Relaxed structures from a DFT study of InMe3 adsorbed on chlorinated α-Al2O3(0001), with 5.1 terminal Cl and 5.1 bridging OH per nm²

They can include metastable forms and reference structures, such as a clean host or a free molecule. Learned potentials proposed many of the starting structures, and made any amorphous part.

A slab (Al56C3Cl14H23InO84), relaxed in r2SCAN+rVV10 with the first 49 atoms held:
181
Lattice="12.5758 0 0 -6.2879 10.891 0 0 0 33" pbc="T T F"
Cl 7.958 1.451 5
Cl 3.473 2.996 5
Cl -1.035 4.543 5
Cl 7.07 6.114 5
Cl 2.557 7.667 5
Cl -1.926 9.218 5
Cl 6.163 10.778 5.001
H 1.761 1.189 6.833
H 9.84 2.751 6.829
H 5.354 4.301 6.833
H 0.86 5.86 6.831
H -3.632 7.416 6.831
H 4.453 8.972 6.831
H -0.038 10.528 6.832
Al 7.937 1.525 7.087
Al 3.446 3.079 7.087
Al -1.046 4.635 7.087
Al 7.04 6.192 7.087
Al 2.547 7.748 7.087
Al -1.944 9.303 7.087
Al 6.141 10.86 7.087
O 1.212 1.088 7.631
O 9.296 2.645 7.631
O 4.805 4.2 7.631
O 0.312 5.756 7.629
O -4.177 7.312 7.631
O 3.905 8.868 7.629
O -0.585 10.424 7.63
O 10.987 0.624 7.8
O 3.785 1.535 7.829
O 6.496 2.179 7.801
O -0.706 3.09 7.828
O 2.005 3.735 7.8
O 7.378 4.646 7.828
O -2.487 5.291 7.801
O 2.886 6.202 7.827
O 5.598 6.847 7.8
O -1.605 7.758 7.828
O 1.106 8.403 7.801
O 6.479 9.314 7.828
O -3.385 9.959 7.801
O 1.988 10.87 7.827
Al 5.338 1.126 8.641
Al 0.847 2.682 8.64
Al 8.931 4.238 8.641
Al 4.44 5.794 8.639
Al -0.051 7.349 8.64
Al -4.543 8.906 8.641
Al 3.542 10.462 8.64
Al 2.736 0.52 8.987
Al 10.819 2.076 8.984
Al 6.326 3.632 8.986
Al 1.837 5.189 8.988
Al -2.656 6.744 8.984
Al 5.429 8.3 8.986
Al 0.939 9.855 8.988
O 4.31 0.075 9.884
O 6.745 0.545 9.914
O 9.608 0.963 9.923
O -0.183 1.634 9.877
O 2.256 2.103 9.912
O 5.118 2.52 9.922
O 7.899 3.19 9.879
O 10.338 3.656 9.906
O 0.626 4.077 9.921
O 3.407 4.748 9.882
O 5.846 5.214 9.911
O 8.71 5.632 9.92
O -1.08 6.304 9.877
O 1.36 6.774 9.919
O 4.218 7.186 9.925
O 7.003 7.856 9.877
O -3.133 8.324 9.913
O -0.268 8.743 9.928
O 2.509 9.414 9.883
O 4.948 9.882 9.911
O -4.76 10.3 9.92
Al 12.563 0.002 10.732
Al 8.07 1.559 10.735
Al 3.581 3.115 10.734
Al -0.915 4.672 10.726
Al 7.171 6.225 10.734
Al 2.684 7.787 10.749
Al -1.807 9.334 10.742
Al 5.409 1.022 11.248
Al 0.916 2.586 11.243
Al 8.997 4.138 11.241
Al 4.503 5.7 11.245
Al 0.023 7.256 11.248
Al -4.469 8.808 11.242
Al 3.607 10.37 11.248
O 6.569 9.405 12.044
O 8.351 0.067 12.06
O 11.225 0.492 12.069
O 1.091 0.953 12.095
O 3.87 1.624 12.055
O 6.727 2.044 12.068
O 9.168 2.511 12.098
O -0.625 3.174 12.057
O 2.24 3.602 12.069
O 4.678 4.07 12.101
O 7.458 4.737 12.056
O -2.253 5.15 12.051
O 0.196 5.624 12.099
O 2.967 6.298 12.077
O 5.833 6.711 12.067
O 8.275 7.176 12.102
O -1.516 7.852 12.06
O 1.339 8.27 12.1
O 3.779 8.732 12.095
O -3.144 9.822 12.069
O -0.703 10.285 12.124
Al 2.661 0.513 12.993
Al 10.739 2.066 13.015
Al 6.249 3.628 12.997
Al 1.761 5.186 13.01
Al -2.727 6.729 12.994
Al 5.355 8.293 12.98
Al 0.871 9.849 13.038
Al 8.126 1.466 13.326
Al 3.641 3.022 13.329
Al -0.847 4.567 13.315
Al 7.242 6.131 13.337
Al -1.739 9.239 13.344
Al -6.222 10.802 13.326
Al 2.751 7.711 13.364
O 9.669 1.061 14.14
O 0.699 4.168 14.149
O 5.194 9.733 14.14
O -4.674 10.382 14.15
O 6.971 0.422 14.195
O 2.487 1.967 14.172
O 5.193 2.616 14.15
O -2.002 3.53 14.181
O 6.08 5.083 14.185
O 8.792 5.713 14.155
O 1.6 6.65 14.225
O 4.309 7.278 14.158
O -2.899 8.188 14.182
O -0.196 8.819 14.207
O 7.761 3.06 14.339
O -1.235 6.17 14.27
O -0.302 1.483 14.375
O 3.275 4.608 14.361
O 6.881 7.721 14.354
O 2.429 9.316 14.39
O -2.109 10.834 14.363
Al 5.525 1.078 14.896
Al 1.044 2.622 14.891
Al 9.126 4.167 14.894
Al 4.634 5.731 14.892
Al 0.123 7.25 14.901
Al -4.341 8.839 14.893
Al 3.804 10.443 14.895
H 7.222 2.959 15.143
H -1.748 6.051 15.089
H 6.316 7.624 15.14
H -2.674 10.741 15.15
H 11.803 1.264 15.217
H 2.748 4.475 15.169
H 1.916 9.241 15.247
H 0.642 9.462 16.483
Cl 10.801 0.075 16.836
Cl 5.465 1.207 16.987
Cl 1.171 2.793 16.973
Cl 9.033 4.19 16.984
Cl 4.586 5.836 16.985
Cl -0.295 6.767 16.95
H 2.221 8.637 16.958
Cl -4.333 8.927 16.984
C 1.49 9.425 17.169
H 1.956 10.403 17.249
H -1.985 9.606 18.714
In 0.56 8.7 19.051
H 2.215 6.574 19.393
C -1.343 9.548 19.591
H -1.197 10.56 19.973
C 1.837 7.314 20.1
H -1.834 8.951 20.358
H 2.692 7.846 20.52
H 1.314 6.804 20.906

A slab (Al56C3Cl14H23InO84), relaxed in r2SCAN+rVV10 with the first 49 atoms held:
181
Lattice="12.5758 0 0 -6.2879 10.891 0 0 0 33" pbc="T T F"
Cl 7.958 1.451 5
Cl 3.473 2.996 5
Cl -1.035 4.543 5
Cl 7.07 6.114 5
Cl 2.557 7.667 5
Cl -1.926 9.218 5
Cl 6.163 10.778 5.001
H 1.761 1.189 6.833
H 9.84 2.751 6.829
H 5.354 4.301 6.833
H 0.86 5.86 6.831
H -3.632 7.416 6.831
H 4.453 8.972 6.831
H -0.038 10.528 6.832
Al 7.937 1.525 7.087
Al 3.446 3.079 7.087
Al -1.046 4.635 7.087
Al 7.04 6.192 7.087
Al 2.547 7.748 7.087
Al -1.944 9.303 7.087
Al 6.141 10.86 7.087
O 1.212 1.088 7.631
O 9.296 2.645 7.631
O 4.805 4.2 7.631
O 0.312 5.756 7.629
O -4.177 7.312 7.631
O 3.905 8.868 7.629
O -0.585 10.424 7.63
O 10.987 0.624 7.8
O 3.785 1.535 7.829
O 6.496 2.179 7.801
O -0.706 3.09 7.828
O 2.005 3.735 7.8
O 7.378 4.646 7.828
O -2.487 5.291 7.801
O 2.886 6.202 7.827
O 5.598 6.847 7.8
O -1.605 7.758 7.828
O 1.106 8.403 7.801
O 6.479 9.314 7.828
O -3.385 9.959 7.801
O 1.988 10.87 7.827
Al 5.338 1.126 8.641
Al 0.847 2.682 8.64
Al 8.931 4.238 8.641
Al 4.44 5.794 8.639
Al -0.051 7.349 8.64
Al -4.543 8.906 8.641
Al 3.542 10.462 8.64
Al 2.735 0.52 8.987
Al 10.819 2.076 8.986
Al 6.328 3.632 8.987
Al 1.837 5.187 8.986
Al -2.655 6.744 8.986
Al 5.43 8.3 8.986
Al 0.938 9.855 8.986
O 4.308 0.078 9.88
O 6.746 0.546 9.913
O 9.61 0.964 9.923
O -0.184 1.634 9.88
O 2.255 2.102 9.913
O 5.118 2.52 9.924
O 7.901 3.19 9.88
O 10.339 3.658 9.913
O 0.627 4.076 9.923
O 3.41 4.745 9.879
O 5.848 5.214 9.913
O 8.711 5.632 9.924
O -1.082 6.302 9.88
O 1.357 6.769 9.912
O 4.22 7.188 9.922
O 7.002 7.858 9.88
O -3.135 8.325 9.913
O -0.272 8.743 9.923
O 2.511 9.414 9.879
O 4.95 9.882 9.912
O -4.763 10.299 9.924
Al 12.562 0.003 10.738
Al 8.071 1.559 10.737
Al 3.58 3.115 10.738
Al -0.912 4.671 10.737
Al 7.173 6.227 10.737
Al 2.681 7.783 10.735
Al -1.81 9.338 10.737
Al 5.408 1.03 11.246
Al 0.916 2.585 11.245
Al 9.001 4.141 11.246
Al 4.509 5.697 11.245
Al 0.017 7.253 11.244
Al -4.473 8.809 11.246
Al 3.611 10.365 11.245
O 8.36 0.068 12.058
O 11.224 0.488 12.071
O 1.087 0.954 12.104
O 3.868 1.623 12.059
O 6.733 2.043 12.07
O 9.172 2.51 12.104
O -0.623 3.179 12.058
O 2.241 3.599 12.07
O 4.68 4.066 12.105
O 7.461 4.735 12.06
O -2.25 5.155 12.07
O 0.188 5.622 12.103
O 2.97 6.29 12.057
O 5.834 6.711 12.07
O 8.273 7.178 12.104
O -1.522 7.847 12.059
O 1.342 8.266 12.068
O 3.782 8.734 12.102
O 6.563 9.403 12.059
O -3.149 9.823 12.071
O -0.71 10.289 12.103
Al 2.659 0.512 13.003
Al 10.744 2.068 13.002
Al 6.252 3.623 13.003
Al 1.76 5.179 13.001
Al -2.731 6.736 13.002
Al 5.354 8.292 13.002
Al 0.862 9.848 13
Al 8.14 1.463 13.337
Al 3.649 3.018 13.338
Al -0.843 4.575 13.336
Al 7.242 6.13 13.337
Al 2.749 7.686 13.333
Al -1.742 9.243 13.337
Al -6.232 10.798 13.338
O 6.983 0.411 14.181
O 9.692 1.05 14.158
O 2.491 1.968 14.183
O 5.201 2.605 14.157
O -2 3.523 14.182
O 0.709 4.162 14.153
O 6.084 5.08 14.184
O 8.794 5.717 14.155
O 1.594 6.635 14.181
O 4.3 7.275 14.153
O -2.899 8.191 14.183
O -0.189 8.829 14.154
O 5.186 9.747 14.183
O -4.68 10.384 14.156
O -0.309 1.499 14.36
O 7.775 3.054 14.36
O 3.283 4.609 14.361
O -1.208 6.166 14.36
O 6.875 7.721 14.357
O 2.382 9.278 14.352
O -2.106 10.834 14.36
Al 5.543 1.062 14.902
Al 1.05 2.621 14.901
Al 9.134 4.175 14.901
Al 4.641 5.732 14.895
Al 0.152 7.286 14.895
Al -4.341 8.842 14.901
Al 3.741 10.395 14.896
H 11.721 1.393 15.158
H 7.234 2.943 15.161
H 2.741 4.498 15.162
H -1.751 6.056 15.16
H 6.337 7.611 15.161
H 1.836 9.173 15.152
H -2.648 10.724 15.16
Cl 5.546 1.139 16.989
Cl 1.049 2.721 16.987
Cl 9.127 4.26 16.987
Cl 4.63 5.833 16.984
Cl 0.157 7.376 16.984
Cl -4.363 8.917 16.987
Cl 3.712 10.452 16.985
H 1.841 5.468 18.727
H 5.475 8.597 18.763
H 1.224 9.568 18.802
C 2.286 5.69 19.699
In 3.056 7.722 19.694
C 5.193 8.109 19.698
H 5.772 7.192 19.798
C 1.67 9.396 19.783
H 3.076 4.964 19.89
H 2.176 10.311 20.092
H 1.505 5.576 20.453
H 5.455 8.786 20.513
H 0.86 9.182 20.481

A slab (Al56C3Cl14H23InO84), relaxed in r2SCAN+rVV10 with the first 49 atoms held:
181
Lattice="12.5758 0 0 -6.2879 10.891 0 0 0 33" pbc="T T F"
Cl 7.958 1.451 5
Cl 3.473 2.996 5
Cl -1.035 4.543 5
Cl 7.07 6.114 5
Cl 2.557 7.667 5
Cl -1.926 9.218 5
Cl 6.163 10.778 5.001
H 1.761 1.189 6.833
H 9.84 2.751 6.829
H 5.354 4.301 6.833
H 0.86 5.86 6.831
H -3.632 7.416 6.831
H 4.453 8.972 6.831
H -0.038 10.528 6.832
Al 7.937 1.525 7.087
Al 3.446 3.079 7.087
Al -1.046 4.635 7.087
Al 7.04 6.192 7.087
Al 2.547 7.748 7.087
Al -1.944 9.303 7.087
Al 6.141 10.86 7.087
O 1.212 1.088 7.631
O 9.296 2.645 7.631
O 4.805 4.2 7.631
O 0.312 5.756 7.629
O -4.177 7.312 7.631
O 3.905 8.868 7.629
O -0.585 10.424 7.63
O 10.987 0.624 7.8
O 3.785 1.535 7.829
O 6.496 2.179 7.801
O -0.706 3.09 7.828
O 2.005 3.735 7.8
O 7.378 4.646 7.828
O -2.487 5.291 7.801
O 2.886 6.202 7.827
O 5.598 6.847 7.8
O -1.605 7.758 7.828
O 1.106 8.403 7.801
O 6.479 9.314 7.828
O -3.385 9.959 7.801
O 1.988 10.87 7.827
Al 5.338 1.126 8.641
Al 0.847 2.682 8.64
Al 8.931 4.238 8.641
Al 4.44 5.794 8.639
Al -0.051 7.349 8.64
Al -4.543 8.906 8.641
Al 3.542 10.462 8.64
Al 2.734 0.521 8.987
Al 10.82 2.076 8.988
Al 6.329 3.631 8.987
Al 1.837 5.187 8.985
Al -2.656 6.744 8.985
Al 5.429 8.302 8.987
Al 0.938 9.856 8.984
O 4.308 0.077 9.878
O 6.747 0.545 9.912
O 9.613 0.965 9.926
O -0.185 1.635 9.882
O 2.253 2.103 9.912
O 5.12 2.52 9.921
O 7.903 3.187 9.884
O 10.338 3.657 9.914
O 0.626 4.075 9.925
O 3.41 4.745 9.878
O 5.848 5.214 9.912
O 8.711 5.632 9.922
O -1.084 6.301 9.879
O 1.356 6.766 9.906
O 4.219 7.187 9.921
O 7 7.86 9.88
O -3.136 8.326 9.912
O -0.273 8.743 9.92
O 2.512 9.415 9.875
O 4.953 9.886 9.917
O -4.763 10.299 9.926
Al 12.564 0.008 10.748
Al 8.074 1.555 10.743
Al 3.579 3.114 10.733
Al -0.913 4.67 10.737
Al 7.173 6.227 10.732
Al 2.679 7.784 10.726
Al -1.81 9.338 10.733
Al 5.413 1.029 11.242
Al 0.91 2.59 11.249
Al 9.002 4.133 11.248
Al 4.509 5.698 11.244
Al 0.015 7.248 11.239
Al -4.479 8.813 11.243
Al 3.617 10.369 11.249
O 3.875 1.625 12.047
O 1.339 8.26 12.05
O 8.363 0.073 12.053
O 11.224 0.491 12.092
O 1.085 0.953 12.094
O 6.736 2.041 12.071
O 9.179 2.507 12.124
O -0.633 3.178 12.066
O 2.242 3.602 12.071
O 4.685 4.065 12.099
O 7.462 4.735 12.055
O -2.254 5.156 12.069
O 0.185 5.624 12.102
O 2.969 6.284 12.059
O 5.833 6.714 12.07
O 8.271 7.183 12.099
O -1.524 7.849 12.056
O 3.787 8.732 12.093
O 6.564 9.409 12.072
O -3.148 9.823 12.069
O -0.707 10.289 12.103
Al 2.657 0.516 12.977
Al 10.749 2.064 13.045
Al 6.257 3.621 12.994
Al 1.755 5.177 13.015
Al -2.735 6.74 12.989
Al 5.351 8.304 13.008
Al 0.873 9.841 12.99
Al 8.154 1.453 13.347
Al 3.657 3.022 13.329
Al -0.859 4.576 13.333
Al 7.235 6.132 13.326
Al 2.747 7.685 13.314
Al -1.74 9.245 13.334
Al -6.235 10.818 13.36
O 2.496 1.953 14.145
O 0.686 4.17 14.144
O 8.792 5.727 14.14
O 4.292 7.28 14.149
O 6.985 0.406 14.182
O 9.692 1.032 14.197
O 5.205 2.603 14.157
O -2.016 3.539 14.207
O 6.083 5.077 14.177
O 1.595 6.64 14.182
O -2.898 8.194 14.186
O -0.191 8.827 14.153
O 5.194 9.756 14.211
O -4.67 10.388 14.157
O 2.359 9.286 14.264
O -0.263 1.526 14.387
O 7.771 3.051 14.359
O 3.293 4.591 14.383
O -1.214 6.174 14.355
O 6.872 7.715 14.359
O -2.098 10.834 14.364
Al 5.546 1.06 14.888
Al 1.101 2.659 14.904
Al 9.108 4.19 14.902
Al 4.636 5.733 14.882
Al 0.149 7.283 14.886
Al -4.349 8.838 14.881
Al 3.731 10.366 14.957
H 7.207 2.962 15.147
H -1.78 6.082 15.141
H 1.824 9.168 15.066
H -2.681 10.745 15.136
H -0.795 1.438 15.229
H 2.819 4.367 15.223
H 6.34 7.582 15.164
Cl 1.824 3.195 16.838
C 3.46 9.912 16.85
Cl 5.62 1.151 16.988
Cl 8.883 4.429 16.979
Cl 4.756 5.947 16.972
Cl 0.141 7.384 16.986
Cl -4.399 8.929 16.983
H 3.025 8.921 17.019
Cl 11.275 1.884 17.096
H 4.457 9.883 17.306
H 2.799 10.646 17.325
H 8.32 1.969 18.739
In 10.594 0.617 19.138
H -5.671 10.873 19.203
H 5.954 9.393 19.435
C 8.668 1.399 19.598
C 6.053 10.439 19.724
H 7.976 0.584 19.806
H 8.725 2.051 20.468
H 6.202 10.501 20.8

A slab (Al56C3Cl14H23InO84), relaxed in r2SCAN+rVV10 with the first 49 atoms held:
181
Lattice="12.5758 0 0 -6.2879 10.891 0 0 0 33" pbc="T T F"
Cl 7.958 1.451 5
Cl 3.473 2.996 5
Cl -1.035 4.543 5
Cl 7.07 6.114 5
Cl 2.557 7.667 5
Cl -1.926 9.218 5
Cl 6.163 10.778 5.001
H 1.761 1.189 6.833
H 9.84 2.751 6.829
H 5.354 4.301 6.833
H 0.86 5.86 6.831
H -3.632 7.416 6.831
H 4.453 8.972 6.831
H -0.038 10.528 6.832
Al 7.937 1.525 7.087
Al 3.446 3.079 7.087
Al -1.046 4.635 7.087
Al 7.04 6.192 7.087
Al 2.547 7.748 7.087
Al -1.944 9.303 7.087
Al 6.141 10.86 7.087
O 1.212 1.088 7.631
O 9.296 2.645 7.631
O 4.805 4.2 7.631
O 0.312 5.756 7.629
O -4.177 7.312 7.631
O 3.905 8.868 7.629
O -0.585 10.424 7.63
O 10.987 0.624 7.8
O 3.785 1.535 7.829
O 6.496 2.179 7.801
O -0.706 3.09 7.828
O 2.005 3.735 7.8
O 7.378 4.646 7.828
O -2.487 5.291 7.801
O 2.886 6.202 7.827
O 5.598 6.847 7.8
O -1.605 7.758 7.828
O 1.106 8.403 7.801
O 6.479 9.314 7.828
O -3.385 9.959 7.801
O 1.988 10.87 7.827
Al 5.338 1.126 8.641
Al 0.847 2.682 8.64
Al 8.931 4.238 8.641
Al 4.44 5.794 8.639
Al -0.051 7.349 8.64
Al -4.543 8.906 8.641
Al 3.542 10.462 8.64
Al 2.733 0.52 8.988
Al 10.82 2.076 8.987
Al 6.329 3.631 8.988
Al 1.836 5.187 8.983
Al -2.656 6.744 8.985
Al 5.429 8.302 8.988
Al 0.937 9.856 8.985
O 4.308 0.077 9.879
O 6.747 0.545 9.913
O 9.612 0.967 9.927
O -0.187 1.635 9.882
O 2.253 2.102 9.908
O 5.121 2.522 9.919
O 7.904 3.187 9.889
O 10.338 3.657 9.915
O 0.625 4.075 9.921
O 3.411 4.747 9.875
O 5.851 5.215 9.914
O 8.711 5.632 9.923
O -1.085 6.301 9.879
O 1.356 6.767 9.903
O 4.22 7.186 9.919
O 7 7.86 9.885
O -3.138 8.324 9.913
O -0.275 8.744 9.919
O 2.512 9.417 9.876
O 4.953 9.886 9.916
O -4.766 10.296 9.927
Al 12.563 0.009 10.749
Al 8.074 1.552 10.746
Al 3.578 3.114 10.726
Al -0.912 4.67 10.735
Al 7.175 6.228 10.734
Al 2.678 7.785 10.726
Al -1.812 9.337 10.736
Al 5.413 1.025 11.243
Al 0.911 2.588 11.249
Al 9.005 4.13 11.248
Al 4.509 5.704 11.241
Al 0.015 7.254 11.236
Al -4.48 8.814 11.248
Al 3.614 10.367 11.251
O 3.876 1.627 12.043
O 1.336 8.261 12.046
O 8.36 0.081 12.054
O 11.216 0.484 12.093
O 1.087 0.947 12.085
O 6.736 2.046 12.071
O 9.184 2.511 12.143
O -0.632 3.183 12.061
O 2.243 3.604 12.059
O 4.682 4.072 12.094
O 7.467 4.737 12.064
O -2.259 5.152 12.075
O 0.187 5.627 12.092
O 2.97 6.292 12.057
O 5.834 6.715 12.075
O 8.273 7.18 12.107
O -1.523 7.852 12.056
O 3.796 8.729 12.083
O 6.559 9.408 12.085
O -3.15 9.824 12.069
O -0.703 10.287 12.11
Al 2.654 0.52 12.983
Al 6.248 3.627 12.978
Al 1.757 5.187 12.998
Al -2.726 6.74 12.996
Al 5.346 8.312 13.017
Al 0.88 9.839 13.011
Al 10.765 2.054 13.056
Al 3.648 3.022 13.318
Al -0.838 4.573 13.327
Al 7.23 6.141 13.329
Al 2.751 7.699 13.314
Al -1.738 9.244 13.336
Al 8.15 1.448 13.351
Al -6.24 10.82 13.363
O 2.504 1.961 14.148
O 5.204 2.619 14.148
O 0.708 4.184 14.141
O 6.971 0.421 14.194
O 9.677 1.042 14.229
O -1.992 3.539 14.222
O 6.085 5.08 14.181
O 8.781 5.732 14.174
O 1.601 6.654 14.189
O 4.297 7.283 14.159
O -2.902 8.195 14.183
O -0.194 8.829 14.175
O 2.373 9.315 14.198
O 5.18 9.772 14.249
O -4.678 10.395 14.166
O -0.277 1.549 14.307
O 3.283 4.61 14.348
O -1.222 6.18 14.306
O -2.111 10.833 14.345
O 7.767 3.056 14.37
O 6.868 7.729 14.36
Al 9.115 4.174 14.85
Al 5.519 1.067 14.875
Al 1.1 2.657 14.935
Al 4.633 5.732 14.88
Al 0.146 7.279 14.893
Al -4.346 8.847 14.888
Al 3.733 10.394 15.022
H 7.162 2.984 15.128
H 2.742 4.464 15.147
H -1.745 6.087 15.12
H 1.933 9.17 15.064
H -2.682 10.748 15.128
H -0.761 1.399 15.17
H 6.32 7.624 15.157
C 1.464 2.953 16.816
Cl 2.936 9.582 16.878
Cl 11.374 0.995 16.974
Cl 5.41 1.179 16.973
H 2.386 3.534 16.962
Cl 9.017 4.306 17.001
Cl 4.668 5.781 16.98
Cl -0.097 7.115 16.98
Cl -4.367 8.899 16.988
H 0.672 3.511 17.317
H 1.617 2.02 17.364
H 7.923 0.974 18.179
In 10.14 2.387 18.735
H -0.796 4.526 18.808
C 8.349 1.318 19.118
C -0.939 3.696 19.498
H 7.638 1.965 19.63
H -0.001 3.156 19.614
H 8.576 0.452 19.739
H -1.261 4.085 20.464

A slab (Al56C3Cl14H23InO84), relaxed in r2SCAN+rVV10 with the first 49 atoms held:
181
Lattice="12.5758 0 0 -6.2879 10.891 0 0 0 33" pbc="T T F"
Cl 7.958 1.451 5
Cl 3.473 2.996 5
Cl -1.035 4.543 5
Cl 7.07 6.114 5
Cl 2.557 7.667 5
Cl -1.926 9.218 5
Cl 6.163 10.778 5.001
H 1.761 1.189 6.833
H 9.84 2.751 6.829
H 5.354 4.301 6.833
H 0.86 5.86 6.831
H -3.632 7.416 6.831
H 4.453 8.972 6.831
H -0.038 10.528 6.832
Al 7.937 1.525 7.087
Al 3.446 3.079 7.087
Al -1.046 4.635 7.087
Al 7.04 6.192 7.087
Al 2.547 7.748 7.087
Al -1.944 9.303 7.087
Al 6.141 10.86 7.087
O 1.212 1.088 7.631
O 9.296 2.645 7.631
O 4.805 4.2 7.631
O 0.312 5.756 7.629
O -4.177 7.312 7.631
O 3.905 8.868 7.629
O -0.585 10.424 7.63
O 10.987 0.624 7.8
O 3.785 1.535 7.829
O 6.496 2.179 7.801
O -0.706 3.09 7.828
O 2.005 3.735 7.8
O 7.378 4.646 7.828
O -2.487 5.291 7.801
O 2.886 6.202 7.827
O 5.598 6.847 7.8
O -1.605 7.758 7.828
O 1.106 8.403 7.801
O 6.479 9.314 7.828
O -3.385 9.959 7.801
O 1.988 10.87 7.827
Al 5.338 1.126 8.641
Al 0.847 2.682 8.64
Al 8.931 4.238 8.641
Al 4.44 5.794 8.639
Al -0.051 7.349 8.64
Al -4.543 8.906 8.641
Al 3.542 10.462 8.64
Al 2.735 0.519 8.989
Al 10.82 2.075 8.987
Al 6.328 3.631 8.985
Al 1.835 5.188 8.984
Al -2.656 6.746 8.988
Al 5.429 8.3 8.985
Al 0.937 9.856 8.987
O 4.308 0.079 9.882
O 6.746 0.546 9.913
O 9.611 0.965 9.921
O -0.182 1.632 9.884
O 2.253 2.102 9.911
O 5.119 2.519 9.922
O 7.902 3.19 9.879
O 10.34 3.659 9.914
O 0.626 4.078 9.922
O 3.407 4.746 9.876
O 5.847 5.212 9.903
O 8.711 5.63 9.921
O -1.085 6.305 9.885
O 1.354 6.769 9.913
O 4.216 7.188 9.917
O 7.004 7.86 9.874
O -3.129 8.329 9.919
O -0.274 8.74 9.929
O 2.51 9.413 9.88
O 4.95 9.881 9.912
O -4.759 10.3 9.926
Al 8.072 1.559 10.735
Al 3.58 3.113 10.729
Al -0.912 4.671 10.735
Al 7.17 6.229 10.725
Al 2.68 7.782 10.732
Al -1.809 9.345 10.749
Al 6.278 10.889 10.745
Al 5.404 1.032 11.249
Al 0.918 2.575 11.246
Al 9.001 4.145 11.246
Al 4.506 5.695 11.234
Al 0.01 7.256 11.245
Al 3.617 10.364 11.243
Al -4.468 8.813 11.252
O 5.827 6.703 12.043
O 8.367 0.07 12.054
O 11.226 0.487 12.07
O 1.096 0.953 12.122
O 3.858 1.622 12.055
O 6.736 2.045 12.071
O 9.177 2.511 12.101
O -0.62 3.182 12.057
O 2.235 3.601 12.064
O 4.677 4.07 12.089
O 7.46 4.73 12.059
O -2.251 5.161 12.078
O 0.187 5.628 12.11
O 2.966 6.293 12.054
O 8.279 7.174 12.085
O -1.52 7.85 12.09
O 1.337 8.267 12.075
O 3.787 8.731 12.102
O 6.567 9.413 12.052
O -3.147 9.823 12.091
O -0.706 10.283 12.096
Al 10.75 2.064 12.994
Al 6.246 3.627 13.006
Al 1.762 5.178 12.994
Al -2.749 6.758 13.018
Al 5.372 8.284 12.999
Al 0.862 9.854 12.986
Al 2.67 0.509 13.052
Al 8.148 1.47 13.334
Al 3.636 3.023 13.314
Al -0.851 4.574 13.328
Al 7.234 6.134 13.314
Al 2.757 7.688 13.327
Al -6.213 10.79 13.35
Al -1.755 9.26 13.362
O 5.178 2.619 14.12
O 6.992 0.401 14.164
O 9.698 1.051 14.161
O 2.489 1.988 14.195
O -2.003 3.522 14.177
O 0.701 4.172 14.16
O 6.083 5.087 14.183
O 8.781 5.724 14.152
O 1.596 6.638 14.184
O 4.297 7.274 14.158
O 6.855 7.732 14.225
O -2.914 8.215 14.236
O -0.19 8.839 14.187
O 5.189 9.748 14.184
O -4.675 10.389 14.201
O 3.273 4.62 14.328
O 2.386 9.279 14.342
O -2.055 10.877 14.349
O -0.313 1.505 14.355
O 7.782 3.041 14.383
O -1.217 6.16 14.383
Al 0.141 7.277 14.849
Al 5.587 1.118 14.894
Al 1.04 2.625 14.895
Al 9.124 4.177 14.878
Al 4.636 5.728 14.886
Al 3.745 10.393 14.881
Al -4.382 8.842 15.014
H 11.702 1.409 15.144
H 2.742 4.505 15.134
H 6.369 7.639 15.063
H 1.825 9.188 15.129
H 7.289 2.833 15.22
H -1.768 6.022 15.174
H -2.465 10.633 15.225
Cl 6.232 1.78 16.822
C 7.521 8.529 16.825
H 6.499 8.123 16.873
Cl 0.994 2.706 16.992
Cl 9.291 4.396 16.967
Cl 4.496 5.729 16.982
Cl 0.277 7.242 16.997
Cl 3.702 10.433 16.983
Cl -2.402 10.204 17.135
H -4.429 7.823 17.376
H -5.079 9.453 17.406
H 1.114 10.368 18.375
H -2.645 6.723 18.624
In -1.083 8.898 18.844
C 0.593 10.122 19.297
C -2.46 7.396 19.46
H 6.535 0.154 19.761
H -3.397 7.867 19.756
H 1.268 9.6 19.974
H -2.055 6.828 20.295

The free adsorbate (C3H9In), relaxed in r2SCAN+rVV10:
13
C3H9In
In -0.001 -0.013 0.008
C 0.834 0.703 -1.863
H 1.827 0.297 -2.049
H 0.895 1.793 -1.853
H 0.18 0.421 -2.69
C -1.926 0.74 0.665
H -2.562 0.994 -0.182
H -1.773 1.648 1.253
H -2.44 0.016 1.297
C 1.09 -1.455 1.204
H 1.188 -2.392 0.651
H 2.098 -1.09 1.408
H 0.591 -1.661 2.15
